Calculated properties

Boltzmann transport in two models of scattering (r2SCAN's bands fitted to HSE06's, with spin-orbit coupling) predicts that PbTe (P63/mmc) (temperature: 600, bands: hse06, doping: 20) has a two-signed Seebeck coefficient at 600 K of -39 uV/K.